Simulation summary

compound; space group; system; method; remark; result
rhombohedral yttrium oxide fluoride; No. 166; titanium interstitial (Tiᵢ); DD-RSH-CAM; "a lower state may be missing; this method missed its lab check on levels"; emission width at 300 K (electron capture at charge +3) 0.76 eV
O_i defect in amorphous In-Ga-Zn oxide, cation ratio In:Ga:Zn = 3:2:1; -; at a site where it rests at charge 0 as a peroxide ion, with O bonded to In at 2.14 Å, In at 2.14 Å, and O bonded to Zn at 1.96 Å, In at 2.24 Å, Zn at 2.30 Å; r2SCAN meta-GGA; "a learned potential made the glass; not checked against measurements, and a related check on crystals missed; the RPA puts such levels lower in energy; one site in one model"; transition level below conduction band (0/-2) 0.93 eV
initially bare rutile TiO2(110), after replacing 7.8 O per nm² by 2 F each; -; 1.15 nm² cell; rev-vdW-DF2//r²SCAN+rVV10; "a rebuilt layer, which a real surface needn't reach; sensitive to the slab's thickness"; shift of the vacuum level from the unmodified surface (against the potential deep in the slab) 1.36 eV
free pair of neutral germanium and indium atoms; -; lowest electronic state found, relative to the separate atoms; scalar-relativistic r²SCAN; not checked against measurements; "interaction energy (1.4 Å apart) 27.89 eV; interaction energy (1.5 Å apart) 17.77 eV; interaction energy (1.6 Å apart) 11.12 eV; interaction energy (1.8 Å apart) 3.716 eV; interaction energy (2 Å apart) 0.413 eV; interaction energy (2.2 Å apart) -1.416 eV"
[Ru(HO₂)₂(H₂O)₄]2+ in water; -; "octahedral, singlet, ligand bound by 2 O, protonated at O ×2; ligand, in any protonation state: peroxide"; B3LYP-D4/C-PCM with no outer waters; -; highest harmonic wavenumber 3781 cm-1
β-Si₃N₄(0001) surface terminated with 6.0 F and 6.0 NH per nm²; -; reaction Si* + F* + Al(CH3)3(g) → Si(CH3)* + AlF(CH3)2(g) at a top Si atom (originally bonded to 3 N and 1 F), 1.50 nm² cell; ωB97M-V//r²SCAN+rVV10; not checked against measurements; reaction energy of the ligand's uptake -0.43 eV
bare Mo(110); -; "reaction Mo(PhEt)2 → C16H19Mo* + H* (by C-H scission; Mo(PhEt)2 = bis(ethylbenzene)molybdenum) at a full inhibitor layer of pyridine (bound by pyridine → C5H4N* + ½ H2; 4.6 per nm²), less one molecule per cell,, 1.54 nm² cell"; r²SCAN+rVV10; a spectator ligand has slipped on or left its metal; "reacting C-H distance at the transition state 1.48 Å; reacting H-Mo distance at the transition state 1.85 Å; reacting C-Mo distance at the transition state 2.33 Å"
H transfer from HCOOH* to hfac* to form Hhfac* and HCOO* on the Ir(211) surface; -; Hhfac: hexafluoroacetylacetone (enol), hfac: hexafluoroacetylacetonate; rev-vdW-DF2; -; "O-H distance in the transition state (breaking bond) 1.63 Å; O-H distance in the transition state (forming bond) 1.01 Å; magnitude of the transition state's imaginary frequency (rigid slab) 46 cm-1; net Bader charge on the adsorbate in the transition state -0.96 e; zero-point correction to the forward barrier 0.01 eV"
F atom elimination from SnFI upon gas-phase electron capture to leave the SnI⁻ anion; -; -; CCSD(T)//ωB97X-D3(BJ); not checked against measurements; thermochemical threshold energy at 0 K 3.45 eV
elemental silicon (Si); -; tellurium–vacancy pair (VSi–TeSi), charge -1, spin 1/2, about Cs symmetry, nucleus: Si with 4 Si at 2.36 Å, 4.01 Å from the atom with the most spin, mean of 2 alike; HSE06 hybrid DFT; the isotropic part lacks core polarization; "principal ²⁹Si hyperfine value (smallest in size) -9.94 MHz; principal ²⁹Si hyperfine value (middle in size) -10.3 MHz; principal ²⁹Si hyperfine value (largest in size) -17.1 MHz"
4H-carborundum; No. 186; interstitial carbon adjacent to a substitutional boron impurity at the silicon site (Cᵢ–B_{Si}), 4H polytype, charge 0, spin 1/2, on the hexagonal site of Si, about Cs symmetry, nucleus: C with 1 B at 1.46 Å and 2 C at 1.52 Å, part of the defect and with the most spin; HSE06 hybrid DFT; -; "isotropic ¹³C hyperfine coupling a 84.9 MHz; axial ¹³C hyperfine coupling b (A∥ = a + 2b) 61.0 MHz; net spin on the atom (in its Voronoi cell) 0.594 electrons; net s spin on the atom (in its PAW sphere) 0.023 electrons; net p spin on the atom (in its PAW sphere) 0.334 electrons"
free pair of neutral sodium and lead atoms; -; lowest electronic state found, positive if the Pb end is positive; scalar-relativistic r²SCAN; -; "dipole moment (1.2 Å apart) -0.55 D; dipole moment (1.3 Å apart) -0.69 D; dipole moment (1.4 Å apart) -0.94 D; dipole moment (1.5 Å apart) -1.31 D; dipole moment (1.6 Å apart) -1.77 D; dipole moment (1.8 Å apart) -2.84 D"
c-boron nitride; -; interstitial zinc diffusion, path: the lowest for long-range travel, charge +2; r2SCAN meta-GGA; "a rival form or path lies close; not checked against measurements"; "migration volume (positive if pressure raises the barrier) 1.5 Å³; slope of the migration barrier with tensile biaxial strain in the (001) plane (minimum over orientations) -85 meV/%; slope of the migration barrier with tensile biaxial strain in the (001) plane (maximum over orientations) -47 meV/%; slope of the migration barrier with tensile strain under uniaxial stress along [110] (minimum over orientations) -170 meV/%; slope of the migration barrier with tensile strain under uniaxial stress along [110] (maximum over orientations) 85 meV/%"
HfCl₂ on the Hf/N-terminated (100) surface of HfN; -; -; r²SCAN+rVV10//rev-vdW-DF2; the same calculation in rev-vdW-DF2 missed its lab check; formation energy (against Hf(s), HCl(g) and H2(g)) -4.69 eV
the gas-phase dissociative electron attachment e⁻ + ZnCl2(AsH3) → ZnCl(AsH3)⁻ (as loosely held pieces) + Cl; -; -; ωB97M-V//ωB97X-D3(BJ); not checked against measurements; thermochemical threshold energy at 0 K 2.34 eV
2,2,6,6-tetramethyl-3,5-heptanedione (enol) adsorbed on α-cristobalite SiO2(101) with 2.4 OSiMe3 and 2.4 OH per nm²; -; coverage 0.61 per nm², intact; r²SCAN+rVV10; one of several forms of this termination; "net Bader charge on the adsorbate 0.02 e; vacuum level shift on adsorption -0.63 eV"